DFT results

Calculations on tetragonal zircon bismuth orthovanadate with r²SCAN yield a density of 6.26 g/cc, a signed distance to the hull of all other phases (positive above) of -61 meV/atom and an E_coh per atom of 5.17 eV per atom. In the lab, BiVO4 (I41/amd) shows a density of 6.25 g/cm³ (dreyerite, X-ray). With r²SCAN+rVV10, we obtain for Fe2P-type dimanganese phosphide (P6̄2m) a density of 6.36 g/cc, an E_coh per atom of 4.06 eV per atom and an electronic density of states at the Fermi level N(E_F) of 0.515 per eV per atom. In the lab, it shows a density of 6.333 g/cm³ (X-ray). Calculations on LaMg₂MnGaP₄ (P2₁/c) with r²SCAN+rVV10 yield a density of 3.51 g/cc and an E_coh per atom of 3.98 eV per atom. With rev-vdW-DF2, we obtain for the potassium tin selenide K₂Sn₂Se₃ (P2₁3) a density of 4.24 g/cc and a signed distance to the hull of all other phases (positive above) of -19 meV/atom. With r²SCAN+rVV10, we obtain for the bismuth scandium selenide BiScSe₃ (P2₁/m) a density of 5.86 g/cc, a signed distance to the hull of all other phases (positive above) of 17 meV/atom and an E_coh per atom of 4.16 eV per atom. Calculations on tungsten mononitride (Pm3̄m) with r²SCAN yield a density of 14.29 g/cc, a signed distance to the hull of all other phases (positive above) of -14 meV/atom, an E_coh per atom of 6.86 eV per atom and an electronic density of states at the Fermi level N(E_F) of 0.26 per eV per atom. Experimentally, WN (phase not stated) has a density of 15940 kg/m³. Calculations on Pd6SiB (Pmc21) with r²SCAN yield a density of 10.32 g/cc, an E_coh per atom of 4.83 eV per atom and an electronic density of states at the Fermi level N(E_F) of 0.406 per eV per atom. Calculations on the molybdenum manganese carbide MoMn₄C₂ (Cmcm) with r²SCAN yield a density of 6.64 g/cc, a signed distance to the hull of all other phases (positive above) of 110 meV/atom, an E_coh per atom of 4.81 eV per atom and an electronic density of states at the Fermi level N(E_F) of 0.59 per eV per atom. Calculations on the manganese zinc antimonide Mn₂Zn₃Sb₄ (Pm) with r²SCAN+rVV10 yield a density of 6.56 g/cc, a signed distance to the hull of all other phases (positive above) of 59 meV/atom, an E_coh per atom of 2.65 eV per atom and an electronic density of states at the Fermi level N(E_F) of 0.29 per eV per atom. Calculations on the gold gallium silicide Au₂GaSi₂ (R3̄m) (no spin) with r²SCAN yield a density of 9.05 g/cc, an E_coh per atom of 3.71 eV per atom and an electronic density of states at the Fermi level N(E_F) of 0.372 per eV per atom. With r²SCAN+rVV10, we obtain for Pt3Se2 (P-3m1) a density of 9.44 g/cc, a signed distance to the hull of all other phases (positive above) of 574 meV/atom, an E_coh per atom of 4.51 eV per atom and an electronic density of states at the Fermi level N(E_F) of 0.77 per eV per atom. Calculations on Zn3InAlN4 (P63mc) with r²SCAN yield a density of 5.93 g/cc, a signed distance to the hull of all other phases (positive above) of 101 meV/atom and an E_coh per atom of 3.58 eV per atom. Calculations on GaSn₂O₃(BO₃) (Pc) with r²SCAN+rVV10 yield a density of 5.97 g/cc and an E_coh per atom of 5.35 eV per atom. Calculations on the neodymium yttrium scandium oxide NdYSc₂O₆ (I4̄m2) with r²SCAN yield a density of 4.46 g/cc and a signed distance to the hull of all other phases (positive above) of 167 meV/atom. Calculations on SrLaCrTcO₆ (P2₁) with r²SCAN+U yield a density of 6.50 g/cc and a signed distance to the hull of all other phases (positive above) of 16 meV/atom. Calculations on the Fe-Bi compound FeBi (P1̄) with r²SCAN+rVV10 yield a density of 9.27 g/cc, a signed distance to the hull of all other phases (positive above) of 66 meV/atom, an E_coh per atom of 3.67 eV per atom and an electronic density of states at the Fermi level N(E_F) of 0.43 per eV per atom. Calculations on the calcium titanium oxide Ca₄TiO₅ (Cmcm) with r²SCAN+U yield a density of 3.67 g/cc and a signed distance to the hull of all other phases (positive above) of 94 meV/atom. With r²SCAN, we obtain for the Tc-Au-Tl compound TcAu₂Tl₅ (P1̄) a density of 12.03 g/cc, a signed distance to the hull of all other phases (positive above) of 47 meV/atom, an E_coh per atom of 2.94 eV per atom and an electronic density of states at the Fermi level N(E_F) of 0.44 per eV per atom. Calculations on the Mn-Rh-Al compound MnRhAl₂ (P4/mmm) with r²SCAN yield a density of 6.56 g/cc, an E_coh per atom of 4.67 eV per atom and an electronic density of states at the Fermi level N(E_F) of 0.322 per eV per atom. Calculations on Y₅C₃P (Cm) with r²SCAN yield a density of 4.57 g/cc, a signed distance to the hull of all other phases (positive above) of 134 meV/atom, an E_coh per atom of 5.83 eV per atom and an electronic density of states at the Fermi level N(E_F) of 0.07 per eV per atom. Calculations on ThCr2Si2-type SrCo2Si2 (I4/mmm) with r²SCAN yield a density of 5.26 g/cc, a signed distance to the hull of all other phases (positive above) of -10 meV/atom, an E_coh per atom of 4.57 eV per atom and an electronic density of states at the Fermi level N(E_F) of 0.32 per eV per atom. Calculations on the yttrium bismuth copper oxide YBi₂CuO₆ (P2/m) (no spin) with r²SCAN+rVV10 yield a density of 8.05 g/cc and an E_coh per atom of 4.91 eV per atom. Calculations on the zinc beryllium telluride ZnBeTe₂ (Pna2₁) with r²SCAN+rVV10 yield a density of 5.46 g/cc, a signed distance to the hull of all other phases (positive above) of 10 meV/atom and an E_coh per atom of 3.13 eV per atom. Calculations on Cr5C2Se (P1) with r²SCAN yield a density of 6.07 g/cc, a signed distance to the hull of all other phases (positive above) of 150 meV/atom, an E_coh per atom of 4.43 eV per atom and an electronic density of states at the Fermi level N(E_F) of 0.41 per eV per atom.